DFT (r2SCAN) run on α-germanium, S–O complex (S_Ge–Oᵢ), in its lowest form at each charge (remark: one charge would lose its carrier to a band) finished: transition level above valence band (+2/+1) = 0.00 eV, pressure coefficient of the transition level's height above the valence band (+2/+1) = 9 meV/GPa, pressure coefficient of the transition level's depth below the conduction band (+2/+1) = 37 meV/GPa